First-principles data

- Au2Ag3 [#166], (0001) surface, 11.8 Å film: DFT-r2SCAN E_surf 1.1 J/m²
- MoRu2 [#194], (0001) surface, 6.5 Å film: rMS-RPBEl E_surf 2.4 J/m²
- Mg2Ga [P-62m], (10-10) surface, 18.7 Å film: DFT-r2SCAN E_surf 0.7 J/m²
- SrScAgSSe2 [#63], (110) surface, 3.8 Å film: DFT-r2SCAN E_surf 0.7 J/m²
- Nb3Ru4Al [P4/mmm], (110) surface, 6.5 Å film: DFT-HSE06 (remark: doubtful: it includes the strain energy of another functional's geometry) E_surf 2.4 J/m²
- MoAs [#187], (11-20) surface, 10.0 Å film: DFT-r2SCAN E_surf 2.0 J/m²
- PbClBr [#62], (110) surface, 3.9 Å film: DFT-HSE06 E_surf 0.1 J/m²
- CrIr2 [#189], (10-10) surface, 12.4 Å film: DFT-r2SCAN (remark: doubtful: it includes the strain energy of another functional's geometry) E_surf 2.2 J/m²
- PtNi3Al6 [P3m1], (11-20) surface, 4.1 Å film: MACE-MPA-0 (machine-learned potential) E_surf 1.5 J/m²
- hcp Ca, (0001) surface, 19.2 Å film: optB86b-vdW (remark: doubtful: it includes the strain energy of another functional's geometry) E_surf 0.5 J/m²
- Ti6O [Cmmm], (010) surface, 12.2 Å film: DFT-PBEsol E_surf 2.7 J/m²
- MgCd2SSe2 [#36], (100) surface, 18.9 Å film: DFT-PBEsol E_surf 0.3 J/m²
- BaPdGe [#198], (001) surface, 10.1 Å film: r²SCAN+D3(BJ) E_surf 1.1 J/m²
- Sc3TaNb2C6 [C2/m], (010) surface, 9.5 Å film: DFT-HSE06 (remark: doubtful: it includes the strain energy of another functional's geometry) E_surf 3.1 J/m²
- YAuSi [#189], (10-10) surface, 12.0 Å film: r²SCAN+rVV10+SOC (remark: doubtful: it includes the strain energy of another functional's geometry) E_surf 1.8 J/m²
- CaPt2AlSi [#129], (100) surface, 8.3 Å film: optB88-vdW (remark: doubtful: it includes the strain energy of another functional's geometry) E_surf 1.3 J/m²
- Y4Ru2Ag [#166], (0001) surface, 7.7 Å film: optB88-vdW (remark: doubtful: it includes the strain energy of another functional's geometry) E_surf 1.1 J/m²
- Ti3CrN4 [R-3m], (11-20) surface, 7.4 Å film: DFT-PBEsol (remark: doubtful) E_surf 2.8 J/m²
- Co [#191], (10-10) surface, 11.2 Å film: MACE-MPA-0 (machine-learned potential) E_surf 2.2 J/m²; vs experiment: Co (Fm-3m): mean surface energy = 1.95 J/m² (solid-vapour, near melting point)
- Hf4NbC5 [#87], (100) surface, 10.8 Å film: DFT-HSE06 (remark: doubtful: it includes the strain energy of another functional's geometry) E_surf 2.6 J/m²
- Ag2Cu5 [#139], (101) surface, 8.2 Å film: vdW-DF2 (remark: doubtful: it includes the strain energy of another functional's geometry) E_surf 0.8 J/m²
- CaCuSb [#194], (11-20) surface, 8.8 Å film: DFT-PBEsol E_surf 1.0 J/m²
- CuCd2InS4 [#121], (100) surface, 5.6 Å film: DFT-PBEsol E_surf 0.9 J/m²
- Ca2Ge3O8 [#12], (110) surface, 10.3 Å film: HISS (remark: doubtful: it includes the strain energy of another functional's geometry) E_surf 1.0 J/m²